{"compound": "MoNb2", "space_group": "Cmcm", "method": "MACE-MPA-0 (machine-learned potential)", "formation energy [eV per atom]": -0.09}
{"compound": "HfO4Sn", "space_group": "C2/m", "method": "r²SCAN", "remark": "doubtful: two programs disagree under PBEsol", "mean lattice thermal conductivity at 300 K [W/(m K)]": 15.18, "mean lattice thermal conductivity at 300 K with a single isotope of each element [W/(m K)]": 15.32}
{"compound": "AlB3P2Sb2", "space_group": "P3m1", "method": "GGA-PBEsol", "lowest optical phonon at the zone centre (negative if imaginary) [cm⁻¹]": 44.30}
{"compound": "BaMg2S2Se", "space_group": "Immm", "system": "under uniaxial strain of -1.5% in the [001] direction", "method": "TASK", "calculated band gap [eV]": 3.21}
{"compound": "AlGa3Se8", "space_group": "P1", "method": "r2SCAN+D3(BJ)", "electron effective mass [electron masses]": 0.34}
{"compound": "Ag2CdSe3SiTe", "space_group": "Cm", "system": "biaxially strained by -3% in the (100) plane", "method": "GGA-PBEsol", "volume [Å³ per atom]": 25.4}
{"compound": "S4SnZn2", "space_group": "I-42m", "method": "GGA-PBEsol", "bulk modulus [GPa]": 39}
{"compound": "4H-carborundum", "space_group": "P63mc", "system": "biaxially strained by -1.5% in the (10-10) plane", "method": "HSE", "calculated smallest direct gap [eV]": 4.367, "observed": "unstrained SiC (3C, F-43m): smallest direct gap 5.8 eV (X5v-X1c critical point transition, assigned with band calculation, reflectivity)"}